Simulation summary

Compound  Space group  System  Functional  Remark  Result
tetragonal Pb2ZrTiO6 (110) [perovskite (100)]/orthorhombic Sb2Se3 (100)  -  -  r²SCAN+rVV10 with HSE06 band edges  this method missed its lab check  conduction offset (film less substrate) 1.30 eV
Al2Se3  Cc  Mn on Al's site, site 4a at 0.03 0.25 0.5, in the growth that favours it most  r²SCAN+rVV10 with HSE06 band edges  -  formation energy with Fermi level in mid gap 0.20 eV
CrPt8Ga2  C2/m  -  r2SCAN  -  field gradient Vzz (Cr) 0.25 ×10²¹ V/m²; quadrupole coupling size (Cr) 0.908 MHz; highest NQR line (Cr) 0.472 MHz
amorphous Mo46B34Al20  -  -  r2SCAN  a learned potential made the glass  Young's modulus 197.277 GPa
sodium zinc tin sulfide (Na2ZnSn2S6)  Fdd2  -  r²SCAN+rVV10  -  rms displacement along one axis at 298 K (Na) 0.212 Å; rms displacement along one axis at 298 K (Zn) 0.131 Å; rms displacement along one axis at 298 K (Sn) 0.122 Å; rms displacement along one axis at 298 K (S) 0.137 Å
zinc indium gallium oxide (Zn4InGaO7)  P63/mmc  electrons  HSE06+SOC  -  Seebeck coefficient at 300 K (doping 1e+18 per cm³) -316 μV/K; Seebeck coefficient at 300 K (doping 1e+19 per cm³) -137 μV/K; Seebeck coefficient at 300 K (doping 1e+20 per cm³) -37 μV/K
La2Cu2Au intermetallic  C2/m  197Au Mössbauer spectrum  r2SCAN  -  quadrupole splitting (Au) 3.28 mm/s; field gradient Vzz (Au) 30.7 ×10²¹ V/m²; field gradient's asymmetry (Au) 0.20
K3DyBi2Se6  C2/m  -  HSE06  4f levels left out  calculated band gap with spin-orbit coupling 1.90 eV; calculated least direct gap with spin-orbit coupling 1.98 eV
barium indium phosphide (BaIn2P2)  P21/m  holes  HSE06+SOC  -  Seebeck coefficient at 300 K (doping 1e+21 per cm³) 27 μV/K
sodium iridium fluoride (Na3IrF6)  P21/c  -  r2SCAN  -  field gradient Vzz (Ir) -1.87 ×10²¹ V/m²; field gradient's asymmetry (Ir) 0.72; quadrupole coupling size (Ir) 36.9 MHz; highest NQR line (Ir) 20.0 MHz
CrCo5Pt6  Immm  -  r2SCAN  -  field gradient Vzz (Cr) -1.78 ×10²¹ V/m²; field gradient's asymmetry (Cr) 0.04; quadrupole coupling size (Cr) 6.46 MHz; highest NQR line (Cr) 3.23 MHz
VCrMn2 intermetallic  P4/mmm  -  r²SCAN+SOC  -  orbital moments (spins along c, Cr) -0.015 μB; orbital moments (spins along c, Mn) 0.008 μB; orbital moments (spins along a, Cr) -0.015 μB; orbital moments (spins along a, Mn) 0.008 μB
ordered Ga1.5Al0.5O3  P-1  neutral Al vacancy (V_Al), aluminum-rich environment  r2SCAN  -  unrelaxed formation energy 14.62 eV
calcium iridium oxide (CaIrO4)  P21  -  r2SCAN  -  states at Fermi level 0.09 per eV per atom; unenhanced Sommerfeld coefficient 1.26 mJ/(mol K²)
yttrium rhodium iridium boride (Y2Rh3Ir2B4)  Fmmm  -  r2SCAN  -  field gradient Vzz (Ir) -12.7 ×10²¹ V/m²; field gradient's asymmetry (Ir) 0.95; quadrupole coupling size (Ir) 250 MHz; highest NQR line (Ir) 143 MHz
SrRhIrGa2 intermetallic  I-4m2  193Ir Mössbauer spectrum  r2SCAN  -  quadrupole splitting (Ir) 3.79 mm/s; field gradient Vzz (Ir) 24.5 ×10²¹ V/m²; field gradient's asymmetry (Ir) 0.00
Ge2As2Te5  P-3m1  holes  HSE06+SOC  -  Seebeck coefficient at 900 K (doping 1e+18 per cm³) -34 μV/K
Ca5Ga2Sb6  Pbam  holes  r²SCAN+SOC  The undoped crystal's own electrons and holes change the coefficient by 10 μV/K or more up to 10¹⁹ per cm³ at 300 K, up to 10²⁰ at 600 K and up to 10²⁰ at 900 K, and the second set's often at heavier doping and lower temperature too. Those values, of which some even have their sign reversed, hang on the gap, and on giving electrons and holes the same relaxation time. r2SCAN usually makes a gap too narrow. HSE06 gives these bands a gap of 0.30 eV  Seebeck coefficient at 300 K (doping 1e+18 per cm³) 3 μV/K; Seebeck coefficient at 300 K (doping 1e+21 per cm³) 8 μV/K
Sc2NiPtC  P4/mmm  neutral Sc vacancy, Sc-rich  r2SCAN  -  unrelaxed formation energy 4.44 eV
Ba4Ga2O7  P21/c  K on Ba's site, site 4e at 0.25 0.55 0.79, in the growth that favours it most  r²SCAN with HSE06 band edges  -  formation energy with Fermi level in mid gap -0.31 eV
MgCoIn intermetallic  Pmmm  -  r2SCAN  -  Neel temperature 1130 K; fastest magnon speed 340 km/s; slowest magnon speed 240 km/s
VPd4Ag intermetallic  Pmmm  -  r²SCAN+SOC  -  magnetic anisotropy constant 0.024 MJ/m³; magnetic anisotropy energy 0.014 meV per magnetic atom
rubidium mercury protactinium bromide (RbHg2PaBr6)  P21/c  -  r²SCAN+rVV10  -  field gradient Vzz (Hg) -2.45 ×10²¹ V/m²; field gradient's asymmetry (Hg) 0.70
thallium magnesium mercury iodide (Tl2MgHgI6)  R3  -  r²SCAN+rVV10  -  quadrupole coupling size (Hg) 449 MHz; highest NQR line (Hg) 225 MHz
BaY2Si3O10  P21/m  holes  HSE06+SOC  The holes are so heavy that they may hop rather than move in bands, which the calculation assumes  highest power factor over relaxation time (300 K) 7.9 ×10¹⁰ W/(m K² s); highest power factor over relaxation time (600 K) 8.7 ×10¹⁰ W/(m K² s); highest power factor over relaxation time (900 K) 8.5 ×10¹⁰ W/(m K² s)
La2Mn2Si2C  C2/m  -  r2SCAN  With all its spins parallel, the crystal lies 143 meV per spin above this order in r2SCAN, which is far more than in the model. So its spins don't follow the model, and none of these values can be relied on  Curie Weiss temperature 298 K
NdAuPb intermetallic  P63/mmc  197Au Mössbauer spectrum  r2SCAN  -  quadrupole splitting (Au) 2.13 mm/s; field gradient Vzz (Au) 20.0 ×10²¹ V/m²; field gradient's asymmetry (Au) 0.00
Ba4Sb2N  I4/mmm  -  r²SCAN+SOC  -  magnetic anisotropy constant 0.034 MJ/m³; magnetic anisotropy energy 0.053 meV per magnetic atom
Ga4SbAs3  P-43m  As on Ga's site  HSE06  further charges may be stable  transition level above valence band (+2/+1) 0.26 eV; transition level below conduction band (+2/+1) 0.60 eV; transition level above valence band (+1/0) 0.57 eV; transition level below conduction band (+1/0) 0.29 eV
Nb4FeBi2 intermetallic  I4/mcm  -  r²SCAN+SOC  -  orbital moments (spins along [110], Fe) 0.065 μB
In0.1875Al0.625Ga0.1875N/GaN heterostructure, pseudomorphic on GaN(0001)  -  -  HSE06+SOC  the electron barrier from the first layer into the second missed its lab check  electron barrier from the first layer into the second -0.095 eV
Ba6Nb2O11  P1  holes  r²SCAN+SOC  The holes are so heavy that they may hop rather than move in bands, which the calculation assumes  highest power factor over relaxation time (300 K) 5.3 ×10¹⁰ W/(m K² s); highest power factor over relaxation time (600 K) 3.9 ×10¹⁰ W/(m K² s); highest power factor over relaxation time (900 K) 3.5 ×10¹⁰ W/(m K² s)